Simulation summary

[rev-vdW-DF2//r²SCAN+rVV10] a-SiO2 (4.1 OH/nm²), reaction O-[C3H9Si]* + Ir(acac)3 → O-Ir(acac)2* + [C3H9Si]acac (Ir(acac)3 = tris(acetylacetonato)iridium) at a full inhibitor layer of (dimethylamino)trimethylsilane (bound by SiMe3(NMe2) + H* → SiC3H9* + C2H7N; 2.8 per nm²), less one molecule per cell,, slab cell with a surface area of 1.45 nm² (remark: not checked against measurements; a higher saddle may lie on the way; one patch of a glass that a learned potential made; the slab has a lower form): TS energy relative to separated reactants = 2.61 eV, activation barrier relative to the adsorbed state = 3.30 eV
[rev-vdW-DF2//r²SCAN+rVV10] amorphous Al2O3 with 7.2 OH per nm², reaction [C2F3O2]* + Mo(CO)6 → [C2F3O2]Mo(CO)5* + CO at a full inhibitor layer of CF3COOH (bound by CF3COOH + OH* → C2O2F3* + H2O; 3.6 per nm²), 1.11 nm² cell (remark: not checked against measurements; an unconfirmed saddle; one patch of a glass that a learned potential made; the slab has a lower form): TS energy relative to separated reactants = 1.19 eV, activation barrier relative to the adsorbed state = 1.65 eV
[rev-vdW-DF2//r²SCAN+rVV10] amorphous Si3N4 surface with 4.3 NH2 nm⁻² and 4.3 NH nm⁻², reaction [C5H9O2]* + MoCl5 → Cl* + [C5H9O2]MoCl4 at a full inhibitor layer of pivalic acid (bound by tBuCOOH + NH2* → C5H9O2* + NH3; 3.4 per nm²), less one molecule per cell,, slab cell with a surface area of 1.16 nm² (remark: not checked against measurements; its edge-sharing tetrahedra may be unusually reactive; one patch of a glass that a learned potential made; the slab has a lower form): TS energy relative to separated reactants = 1.83 eV, activation barrier relative to the adsorbed state = 2.80 eV, ΔE_rxn (separated reactants → adsorbed products) = -0.43 eV, net reaction energy with reactants and products at infinite separation = -0.09 eV
[rev-vdW-DF2//r²SCAN+rVV10] bare Ru(0001) surface, reaction HfCp(NMe2)3 → Hf(C5H5)(NMe2)2* + NMe2* (HfCp(NMe2)3 = (cyclopentadienyl)tris(dimethylamido)hafnium) at a full inhibitor layer of methanesulfonic acid (bound by MeSO3H → CH3SO3* + ½ H2; 5.7 per nm²), slab cell with a surface area of 1.57 nm² (remark: not checked against measurements; a structure isn't fully relaxed; an inhibitor lifts off the surface, over an unknown barrier; from a constrained structure, not a true saddle; includes a rearrangement of the surface; its electronic state is in doubt; the inhibitors move aside, over an unknown barrier): TS energy relative to separated reactants = 3.74 eV, activation barrier relative to the adsorbed state = 4.38 eV, TS energy on the inhibited surface relative to that on the uninhibited surface, each at its best site = 5.52 eV